DFT results

We ran r2SCAN+rVV10 on a surface N atom (bonded to 3 Al, and to Ge of the adsorbate; level with the adsorbate-free surface's top heavy atom) beside reacted GeH4 (split into GeH3 (on N) and H (on Al)) on clean AlN(10-10) (surface coverage 1.08 nm⁻²) (remark: other products may be lower) and found that its shortest N-Al bond distance is 1.90 Å, its longest N-Al bond distance is 1.95 Å and its N–Ge(ads) bond length is 1.85 Å.